{"formula": "O substituting for As near the interface of Al2O3 with As-terminated In0.5Ga0.5As(001)", "case": "4.4 Å deep in In0.5Ga0.5As, measured from interface 1 (upper As-terminated (001) face of In0.5Ga0.5As against Al2O3), 2 Ga + 2 In neighbours", "xc": "TASK", "remark": "one site in one model; a metastable level in HSE06; includes a wider rearrangement of the stack; the same calculation in HSE06 missed its lab check", "thermodynamic charge transition level ε(0/-1) referenced to the In0.5Ga0.5As valence band maximum [eV]": 0.26}
{"formula": "EtOH/IrO2(110), clean", "case": "molecularly adsorbed at 0.83 per nm²", "xc": "rev-vdW-DF2", "remark": "the thin slab distorts; at best metastable, as a reacted form is lower in r2SCAN+rVV10", "shortest bond length between an O atom of the adsorbate and an Ir atom of the surface [angstrom]": 2.09}
{"formula": "low-density a-InGaZnO4 (ρ = 5.24 g/cm³)", "case": "Zn atom (bonded to 4 O; 3.27 Å from the defect) at an O vacancy holding one H (charge -1; as H on metal; the missing O was bonded to 1 In, 1 Ga and 1 Zn; nearest metals Ga at 1.5 Å, Zn at 1.7 Å, In at 2.3 Å, Zn at 3.0 Å and Zn at 3.3 Å)", "xc": "LAK on r²SCAN geometries", "remark": "such values missed their lab check; a learned potential made the glass; it may ionize in a larger cell; metals trap two of the electrons, and in HSE06 such forms are almost never as stable as charge +1", "⁶⁷Zn quadrupole coupling C_Q (eQV_zz/h) [MHz]": 20.2}
{"formula": "amorphous Al2O3 with 7.2 OH per nm²", "case": "etch step *Al + *OH + HI(g) → *Al-I + H2O(g) (HI turning OH into H2O), 1.11 nm² cell", "xc": "HSE06-D3(BJ)//r²SCAN+rVV10", "remark": "not checked against measurements; one patch of a glass that a learned potential made; other bonds change too; the surface is metastable, as it has a lower form", "energy of the separated products relative to the separated reactants [eV]": -0.33, "reaction energy before product desorption, relative to the separated reactants [eV]": -0.88}
{"formula": "GaN(10-10) (bare)", "case": "band of the antisymmetric Ga-N stretch of N bonded to three Ga and Mo (the 3rd highest in wavenumber of 3 such; one mode per cell) at the reacting site after the step MoO2Cl2 → MoO2Cl* + Cl*, 1.0 nm² supercell", "xc": "r²SCAN+rVV10", "remark": "not checked against measurements; the product may have lower forms", "out-of-plane IR intensity per cell [km/mol]": 14}
{"formula": "adsorbate-free β-Ga2O3(010)", "case": "surface Ga atom (bonded to 3 O, and to Cl of the adsorbate; 0.1 Å below the adsorbate-free surface's top heavy atom; one of 2 alike) beside the adsorbed product of the step TiCl4 → TiCl3* + Cl*, at a coverage of 0.73/nm²", "xc": "r²SCAN on r²SCAN+rVV10 geometries", "remark": "the surface is metastable, as it has a lower form; the product may have lower forms", "Bader effective charge of gallium in the ground state [e]": 1.83, "net Bader charge of the core-ionized gallium atom, core-hole charge included [e]": 2.17, "range of initial-state Ga 2p3/2 core-level shifts among like atoms (max − min) [eV]": 0.37}
{"formula": "amorphous indium gallium zinc oxide with an atomic ratio of In:Ga:Zn = 1:3:6", "case": "Ga atom (bonded to 5 O at 1.85 to 2.03 Å), no defects, quench #5", "xc": "LAK on r²SCAN geometries", "remark": "such values missed their lab check; a learned potential made the glass", "nuclear quadrupole coupling constant C_Q of ⁷¹Ga [MHz]": 15.3}
{"formula": "hydroxylated m-HfO2(-111) with terminal and bridging OH coverages of 2.3 and 2.3 nm⁻²", "case": "surface Hf atom (bonded to 6 O, and to O of the adsorbate; 1.5 Å below the adsorbate-free surface's top heavy atom) beside the adsorbed product of the step O-H* + O-MoO2Cl* → (O)2MoO2* + HCl (earlier: MoO2Cl2 binds at O-H and loses Cl as HCl), at a coverage of 0.76/nm²", "xc": "PBEsol ΔSCF on r²SCAN+rVV10 geometries", "remark": "its lab check passed, but had no case like this; its calibration, in a metal, may not carry over; the product may have lower forms; less sure for a transition metal in a compound", "Hf 4f7/2 core ionization energy (relative to the vacuum level of the surface with no adsorbate, calibrated using one experimental peak) [eV]": 21.05}
{"formula": "(101) surface of α-cristobalite SiO2 with 4.9 Q³ silanols/nm²", "case": "band of the bend of CH bonded to two C and Hf (the 6th highest in wavenumber of 7 such; one mode per cell) at the reacting site after the step O-H* + Hf(MeCp)2Me(OMe) → O-Hf(MeCp)Me(OMe)* + MeCpH, 1.6 nm² supercell", "xc": "r²SCAN+rVV10", "remark": "such values missed their lab check in r2SCAN+rVV10; the product may have lower forms", "harmonic vibrational frequency [cm-1]": 868, "vibrational wavenumber in the harmonic approximation with hydrogen exchanged for deuterium [cm-1]": 694}
{"formula": "monoclinic ZrO2", "sg": "P21/c", "case": "substitutional silicon on the zirconium site paired with substitutional magnesium on the zirconium site, charge -1, spin 1/2, about C1 symmetry, nucleus: Si with 4 O at 1.60 to 1.68 Å, part of the defect, 3.28 Å from the atom with the most spin", "xc": "HSE06", "remark": "this charge is never the stable one", "site spin magnetisation (Voronoi-cell integration) [electrons]": -0.001}
{"formula": "H-covered Si0.5Ge0.5(100)(2×1) (two H per dimer, one on each atom)", "case": "recoil ejection of Ge from the surface, Ge kicked along the outward surface normal with 11.21 eV, bonded by 3 Ge-Ge and 1 Ge-Si bonds, 2.66 Å beneath the topmost atom, 1.22 nm² supercell, T = 0 K, single trajectory", "xc": "r²SCAN molecular dynamics", "instantaneous restoring force experienced by Ge at time 9.7 fs [eV/Å]": 4.16, "instantaneous restoring force experienced by Ge at time 20.75 fs [eV/Å]": 3.42, "instantaneous restoring force experienced by Ge at time 32.67 fs [eV/Å]": 1.72, "instantaneous restoring force experienced by Ge at time 43.49 fs [eV/Å]": 1.27, "instantaneous restoring force experienced by Ge at time 56.69 fs [eV/Å]": 1.33, "instantaneous restoring force experienced by Ge at time 72.09 fs [eV/Å]": 1.65}
{"formula": "gaseous InBr3(PMe3)", "case": "name: tribromo(trimethylphosphine)indium", "xc": "binary-encounter-Bethe (BEB) theory on G0W0 levels//ωB97X-D3(BJ)", "remark": "not checked against measurements", "total electron-impact ionization cross section at 70 eV [Å²]": 30.0, "total electron-impact ionization cross section at 100 eV [Å²]": 28.4, "total electron-impact ionization cross section at 200 eV [Å²]": 21.9, "total electron-impact ionization cross section at 500 eV [Å²]": 12.6, "total electron-impact ionization cross section at 1000 eV [Å²]": 7.58}
{"formula": "MgO", "sg": "Fm-3m", "case": "substitutional titanium on the magnesium site paired with substitutional boron on the magnesium site, charge +1, C1 symmetry, local vibrational mode: the 4th highest of 4", "xc": "r²SCAN", "mode kinetic energy fraction on the defect B": 0.56, "normalized kinetic energy distribution (KED) weight in the mode for a neighboring O atom 1.39 Å away from the defect's B": 0.09, "proportion of the vibrational mode's kinetic energy carried by an O neighbour 1.41 Å away from the B of the defect (greater share of 2 such neighbours)": 0.08, "mode kinetic energy fraction on O at 1.41 Å from the defect B atom (lower value of 2 such neighbors)": 0.07, "fraction of the mode's kinetic energy on a Mg atom 2.40 Å from the defect's B atom": 0.02, "angle of the mode eigenvector to a ⟨111⟩ axis at the defect's boron atom [°]": 2}
{"formula": "WO adsorbed on Si-terminated tetragonal WSi2(112) precovered with 16.9 Si per nm²", "case": "1.24 nm² cell", "xc": "optB88-vdW//rev-vdW-DF2", "remark": "the same calculation in rev-vdW-DF2 missed its lab check on clean surfaces; the surface itself rearranges; the layer rearranges into a lower form than its reference", "formation energy E_f with respect to solid tungsten and gaseous H2O and H2 [eV]": -0.08, "weakening of adsorption relative to the clean surface (positive if weaker) [eV]": 0.43}
{"formula": "Al3Zr", "sg": "I4/mmm", "case": "suspended 0.47 nm diameter [100]-oriented nanowire, D0₂₃ structure, 4 atoms per repeat unit, composition Al3Zr", "xc": "PBEsol on rescaled r²SCAN geometries", "remark": "functionals differ widely on its moments", "electronic density of states at the Fermi energy, N(EF) [states/(eV atom)]": 1.13}
{"formula": "one Bi atom on free-standing monolayer 1H-WS2 with O in place of one S of the upper face", "case": "where it lands from above", "xc": "r²SCAN+rVV10", "remark": "this method missed its lab check", "z − z_mid, with z_mid the mid-plane of the sheet [angstrom]": 4.14}
{"formula": "amorphous gallium-zinc oxide (1:2 Ga:Zn)", "case": "O atom (bonded to 1 Ga and 2 Zn; 2.45 Å from the defect) at interstitial H (charge -1; as a hydroxyl; nearest metals Zn at 2.2 Å, Zn at 2.4 Å, Zn at 2.4 Å, Zn at 2.4 Å and Zn at 2.7 Å)", "xc": "r²SCAN", "remark": "such values missed their lab check; a learned potential made the glass; metals trap two of the electrons, and in HSE06 such forms are almost never as stable as charge +1; includes a lasting rearrangement of the glass", "C_Q(¹⁷O) [MHz]": 4.22, "η (EFG)": 0.48}
{"formula": "Si–H bond of Si(GeH3)3–H, a SiGe cluster model, cleaved by water with H3PO4 assisting, in water", "case": "adduct-free direct pathway, 1 M etchant, 3 added explicit waters", "xc": "ωB97M-V/C-PCM//B3LYP-D4", "remark": "this method missed its lab check", "Gibbs free energy barrier at 25 °C (largest rise from the reactants or any preceding minimum) [kJ/mol]": 159.5, "decadic logarithm of the Eyring–Polanyi rate per bond in s⁻¹ at 25 °C with etchant at 1 mol dm⁻³": -15.2}
{"formula": "HfZrO4", "sg": "Pc", "case": "F on O's site next to La on Zr's site, polar orthorhombic phase, Hf and Zr in alternate (001) planes, charge -1, spin 1/2, on the O site with 1 Hf and 2 Zr at a mean 2.11 Å, about C1 symmetry, nucleus: Hf with 7 O at 2.06 to 2.23 Å, 3.38 Å from the atom with the most spin", "xc": "HSE06", "remark": "this charge is never the stable one", "site spin magnetisation (Voronoi-cell integration) [electrons]": 0.019, "s contribution to the site's PAW-sphere spin magnetisation [electrons]": 0.001, "Nd↑ − Nd↓ in the atom's PAW sphere [electrons]": 0.018}
{"formula": "clean Si(001)-(2×1) apart from the reaction site", "case": "reaction SiH2Cl* → SiH2* + Cl* (decomposition of an adsorbed fragment; the group's Cl moves to a surface Si atom that is three or more bonds from its site, and its Si atom bonds to a surface Si atom that is two bonds from its site) at the two atoms of one dimer (Si-SiH2Cl and Si-Cl), surface cell area 2.36 nm²", "xc": "rev-vdW-DF2//r²SCAN+rVV10", "remark": "not checked against measurements; a state with two lone dangling bonds may have a lower, spin-polarized form; the reference surface relaxed to a lower form", "ΔE_rxn [eV]": -0.29}
{"formula": "a parallel bilayer of MgBr2 on SnSe2 midway between AbC AbC and AbC BcA stacking", "case": "sites lettered from the bottom, anions in capitals, strained to a common lattice", "xc": "LDA", "remark": "not checked against measurements", "interlayer sliding energy measured from the AbC AbC registry [meV per unit cell]": 14.90, "d_int (distance between the layers' facing atomic planes) [angstrom]": 3.221, "potential step (top vacuum minus bottom vacuum) [mV]": 142.2}
{"formula": "H interstitial in amorphous In-W-O (In:W = 5:1)", "case": "165-atom model no. 6", "xc": "DD-PBE0 + transition-state theory with r²SCAN prefactors", "remark": "a learned potential made the glass; the activation energy is too high, to judge by measurements on In-Ga-Zn oxides", "base-10 logarithm of the defect diffusivity in cm²/s at 200 °C, Fermi energy at the conduction band edge, with trapping at charge -1": -15.8, "base-10 logarithm of the defect diffusivity in cm²/s at 400 °C, Fermi energy at the conduction band edge, with trapping at charge -1": -11.1}
{"formula": "adsorbate-free β-Si3N4(10-10)", "case": "Al atom (in AlCl; bonded to Cl, and to 3 N of the surface) of reacted AlCl3 (split into AlCl (on N) and 2 × Cl (on Si)), at a coverage of 0.76/nm²", "xc": "PBEsol ΔSCF on r²SCAN+rVV10 geometries", "remark": "not checked against measurements; other products may be lower", "Al 2p3/2 binding energy shift relative to Al bonded to 3 Cl in gas-phase AlCl3 [eV]": -2.34}
{"formula": "wurtzite AlN", "sg": "P63mc", "case": "substitutional lithium on the aluminum site paired with substitutional boron on the aluminum site, charge -2, C1 symmetry, local vibrational mode: the only one, mainly a stretch of N-B", "xc": "HSE06 at r²SCAN's lattice", "remark": "may lie within the host's longitudinal optical band", "harmonic frequency [cm-1]": 924}